Computed values

compound, space group, system, theory, mean density of states in a window of roughly ±0.2 eV centred on EF [states/eV per atom], average band velocity magnitude at EF [10⁵ m/s]
Mo3Rh, "Immm, no. 71", -, HSE, 0.743, 4.459
TiRhPdAg, "Pmmm, no. 47", on the lattice of ZrRhPdAg, GGA-PBEsol, 0.394, 2.592